Computed values

| Crystal | Symmetry | System | Method | Remark | Quadrupole coupling constant eQV_zz/h for titanium-47 [MHz] |
|---|---|---|---|---|---|
| rutile TiO2 | P42/mnm | Pd on Ti's site, charge +1, spin 1/2, about C1 symmetry, nucleus: Ti with 6 O at 1.82 to 2.19 Å, 2.19 Å from the atom with the most spin | r2SCAN on HSE06 geometries | not checked against measurements; a lower, rearranged state exists | -17.4 |